* ZnO, manganese on the zinc site: r2SCAN Q_Bader(Mn), q = +3 1.97 e, Q_Bader(Mn), q = +2 1.87 e, Q_Bader(Mn), q = +1 1.71 e, Q_Bader(Mn), q = 0 1.43 e
* MnCl2(10-14), top Mn atom (originally bonded to 5 Cl) carrying 1 NH3, 1.58 nm² slab cell: r2SCAN+rVV10 net Bader charge on the Mn atom 1.43 e, total net charge on the ligands (Bader) 0.09 e, Mn atom outward displacement 0.26 Å, length of the shortest bond between Mn and a surface atom 2.46 Å, number of bonds anchoring the manganese atom to the surface that remain 5
* α-SnO, manganese on the tin site: r2SCAN+rVV10 Q_Bader(Mn), q = 0 1.38 e
* zinc-blende GaSb (F-43m), Mn on Ga's site: r2SCAN+rVV10 Q_Bader(Mn), q = 0 0.73 e, Q_Bader(Mn), q = -1 0.74 e